Calculated properties

According to rev-vdW-DF2, SiCl4 adsorbed on Ni-terminated δ-Ni2Si(100) (axes b < a < c) precovered with 2.9 CH2CHCH2 per nm² (1.05 nm² cell) has a d(Cl–Si) in the adsorbate of 2.04 Å.